{"compound": "SnSi7Ge8", "space_group": "P3m1, #156", "method": "SevenNet-0 (machine-learned potential)", "modulus of rigidity (Hill average) [GPa]": 29.69, "VRH-averaged elastic modulus E [GPa]": 78.39, "single-crystal elastic constant C11 [GPa]": 109.4, "single-crystal elastic constant C12 [GPa]": 52.34, "single-crystal elastic constant C13 [GPa]": 50.09, "single-crystal elastic constant C33 [GPa]": 131.9}